Simulation summary

Compound; Symmetry; Case; Functional; Remark; Result; experiment
Co₂CdO₃; Cm, no. 8; -; PBE; -; "ρ 5.763 g/cm³; avg. NN distance rNN 2.002 angstrom; lattice parameter a 12.41 angstrom; b 3.333 angstrom; cell length c 8.085 angstrom; β (conventional cell) 106.4 °"; -
In₃Ga₂BN₆; Cm, no. 8; -; PBE; -; "ρ 6.297 g/cm³; avg. NN distance rNN 1.890 angstrom; lattice parameter a 12.31 angstrom; b 3.313 angstrom; cell length c 7.732 angstrom; β (conventional cell) 104.6 °"; -
ordered GaP₀.₅As₀.₅; P3m1, no. 156; -; PBE; -; "ρ 4.579 g/cm³; avg. NN distance rNN 2.419 angstrom; lattice parameter a 3.966 angstrom; cell length c 13.06 angstrom; average distance from the Ga site to its 4 nearest neighbors 2.436 angstrom"; -
PtNb₃Si₄; Pm, no. 6; -; PBEsol; -; "ρ 8.078 g/cm³; avg. NN distance rNN 2.478 angstrom; lattice parameter a 5.095 angstrom; b 3.784 angstrom; cell length c 6.297 angstrom; β (conventional cell) 97.08 °"; -
lanthana; P6/mmm, no. 191; -; r2SCAN; -; "ρ 4.734 g/cm³; avg. NN distance rNN 2.458 angstrom; lattice parameter a 6.347 angstrom; cell length c 3.276 angstrom; minimum distance from La to any other atom 2.458 angstrom"; La2O3 (P-3m1): density 6.51 g/cm³ (approximate)
In₂LaBO₆; R32, no. 155; -; PBE; -; "ρ 5.996 g/cm³; avg. NN distance rNN 1.848 angstrom; lattice parameter a 5.394 angstrom; cell length c 15.67 angstrom; average distance from the In site to its 3 nearest neighbors 2.108 angstrom"; -
SnGeS2; P4/nmm; -; rev-vdW-DF2; -; "ρ 4.509 g/cm³; avg. NN distance rNN 2.651 angstrom; lattice parameter a 4.758 angstrom; cell length c 8.310 angstrom; average distance from the S site to its 4 nearest neighbors 2.651 angstrom"; -
MgPbAl4O8; F-43m; -; PBEsol; -; "ρ 5.167 g/cm³; avg. NN distance rNN 1.971 angstrom; lattice parameter a 8.438 angstrom; average distance from the Pb site to its 4 nearest neighbors 2.185 angstrom"; -
AlTaCl8; P2; -; PBE+D3(BJ); -; "ρ 2.954 g/cm³; avg. NN distance rNN 2.221 angstrom; lattice parameter a 5.671 angstrom; b 8.083 angstrom; cell length c 6.033 angstrom; β (conventional cell) 92.43 °"; -
Bi₂OTeCl₂; P4̄m2, no. 115; -; PBEsol; -; "ρ 7.132 g/cm³; avg. NN distance rNN 2.930 angstrom; lattice parameter a 4.383 angstrom; cell length c 7.666 angstrom; average distance from the Te site to its 4 nearest neighbors 2.789 angstrom"; -
rock-salt YN; Fm-3m; -; PBE; -; "ρ 5.792 g/cm³; avg. NN distance rNN 2.453 angstrom; lattice parameter a 4.905 angstrom; average distance from the Y site to its 6 nearest neighbors 2.453 angstrom"; density 5.9 g/cm³ (cubic, theoretical (fully dense) density), a = 4.877 Å (NaCl type, 296 K)
Sn3Si3N8; C2; -; r2SCAN; -; "ρ 5.418 g/cm³; avg. NN distance rNN 1.798 angstrom; lattice parameter a 9.709 angstrom; b 7.032 angstrom; cell length c 6.769 angstrom; β (conventional cell) 132.9 °"; -
ZrSeTe; P6₃mc, no. 186; -; r2SCAN+D3(BJ); -; "ρ 5.783 g/cm³; avg. NN distance rNN 2.774 angstrom; lattice parameter a 3.807 angstrom; cell length c 13.63 angstrom; average distance from the Zr site to its 6 nearest neighbors 2.814 angstrom"; -
CrHf₄N₅; I4/m, no. 87; -; r2SCAN; -; "ρ 12.45 g/cm³; avg. NN distance rNN 2.197 angstrom; lattice parameter a 7.050 angstrom; cell length c 4.487 angstrom; average distance from the Hf site to its 6 nearest neighbors 2.242 angstrom"; -
PtCrAs; P6̄2m, no. 189; -; PBE; -; "ρ 11.18 g/cm³; avg. NN distance rNN 2.519 angstrom; lattice parameter a 6.756 angstrom; cell length c 3.629 angstrom; average distance from the Pt site to its 4 nearest neighbors 2.537 angstrom"; -
FeCo; R3̄m, no. 166; -; PBEsol; -; "ρ 8.710 g/cm³; avg. NN distance rNN 2.484 angstrom; lattice parameter a 2.499 angstrom; cell length c 12.13 angstrom; minimum distance from Co to any other atom 2.484 angstrom"; FeCo (wairauite, Pm-3m): density 8.23 g/cm³ (calculated from X-ray cell)
GaIn₂N₂Sb; P3m1, no. 156; -; PBEsol; -; "ρ 6.748 g/cm³; avg. NN distance rNN 2.168 angstrom; lattice parameter a 3.296 angstrom; cell length c 11.75 angstrom; average distance from the N site to its 4 nearest neighbors 2.052 angstrom"; -
Al₃B₂N₃Sb₂; R3m, no. 160; at 4 GPa; PBE; -; "ρ 4.778 g/cm³; avg. NN distance rNN 1.905 angstrom; average distance from the N site to the atoms in its nearest-neighbour shell 1.827 angstrom"; -
Cu3S2; P4mm; -; r2SCAN; -; "ρ 5.592 g/cm³; avg. NN distance rNN 2.294 angstrom; lattice parameter a 3.701 angstrom; cell length c 5.523 angstrom; average distance from the S site to the atoms in its nearest-neighbour shell 2.437 angstrom"; -
AlGa₂LuO₆; R3, no. 146; -; PBE; -; "ρ 6.923 g/cm³; avg. NN distance rNN 1.950 angstrom; lattice parameter a 5.135 angstrom; cell length c 13.78 angstrom; average distance from the Lu site to its 6 nearest neighbors 2.222 angstrom"; -
AgGa2As2; Cmmm; -; r2SCAN; -; "ρ 6.768 g/cm³; avg. NN distance rNN 2.672 angstrom; lattice parameter a 3.790 angstrom; b 19.00 angstrom; cell length c 2.707 angstrom; average distance from the Ag site to its 6 nearest neighbors 2.704 angstrom"; -
ordered In₀.₇₅Al₀.₂₅N; Cmmm, no. 65; -; PBE; -; "ρ 7.416 g/cm³; avg. NN distance rNN 2.209 angstrom; lattice parameter a 6.465 angstrom; b 9.151 angstrom; cell length c 3.235 angstrom; average distance from the In site to its 6 nearest neighbors 2.328 angstrom"; -
CoMnTe₂; P3̄m1, no. 164; -; PBE; doubtful; "ρ 7.622 g/cm³; lattice parameter a 4.156 angstrom"; -
ordered Zn₂Sb₀.₅As₀.₅; P4mm, no. 99; -; PBE; -; "ρ 6.423 g/cm³; avg. NN distance rNN 2.718 angstrom; lattice parameter a 4.208 angstrom; cell length c 6.691 angstrom; average distance from the Zn site to the atoms in its nearest-neighbour shell 2.941 angstrom"; -
SnTi₂CaO₆; P4/mmm, no. 123; -; PBEsol; -; "ρ 5.019 g/cm³; avg. NN distance rNN 2.085 angstrom; lattice parameter a 3.868 angstrom; cell length c 7.751 angstrom; average distance from the Ca site to its 12 nearest neighbors 2.703 angstrom"; -
HgCdS2; P63mc; -; PBEsol; -; "ρ 6.221 g/cm³; avg. NN distance rNN 2.534 angstrom; lattice parameter a 4.148 angstrom; cell length c 13.51 angstrom; average distance from the Cd site to its 4 nearest neighbors 2.531 angstrom"; -
ordered InAs₀.₇₅P₀.₂₅; P4̄3m, no. 215; +2.4% biaxial strain in the (001) plane; PBE; -; "ρ 5.042 g/cm³; avg. NN distance rNN 2.652 angstrom; shortest As nearest-neighbour distance 2.691 angstrom; longest As–X distance (X = first-shell neighbor) 2.693 angstrom; lattice strain Δd/d0 of the (001) planes -2.644 %"; -
trigonal tellurium; P3₁21, no. 152; -; PBE+D3(BJ); -; "ρ 6.606 g/cm³; avg. NN distance rNN 2.916 angstrom; lattice parameter a 4.315 angstrom; cell length c 5.967 angstrom; average distance from the Te site to its 2 nearest neighbors 2.916 angstrom"; density 6.24 g/cm³ (hexagonal (trigonal symmetry), 298 K), a = 4.45, c = 5.91 Å (hexagonal (trigonal symmetry))
A15 V3Pt; Pm-3n; +3% uniaxial strain along [001]; PBE; -; "ρ 10.21 g/cm³; avg. NN distance rNN 2.469 angstrom; shortest V nearest-neighbour distance 2.362 angstrom; longest V–X distance (X = first-shell neighbor) 3.010 angstrom; average lateral strain -0.671 %"; -
GeSc₂Te₄; I4̄m2, no. 119; -; PBE; -; "ρ 5.461 g/cm³; avg. NN distance rNN 2.911 angstrom; lattice parameter a 5.910 angstrom; cell length c 11.71 angstrom; average distance from the Sc site to its 6 nearest neighbors 2.938 angstrom"; -
Mn₄PdPt; R3̄m, no. 166; -; PBE; not the ground state; "ρ 8.488 g/cm³; avg. NN distance rNN 2.532 angstrom; lattice parameter a 4.673 angstrom; cell length c 16.18 angstrom; average distance from the Mn site to its 8 nearest neighbors 2.727 angstrom"; -
ZrSc₂SiO₇; Cm, no. 8; -; PBE; -; "ρ 3.599 g/cm³; avg. NN distance rNN 1.841 angstrom; lattice parameter a 6.610 angstrom; b 8.754 angstrom; cell length c 5.244 angstrom; β (conventional cell) 102.4 °"; -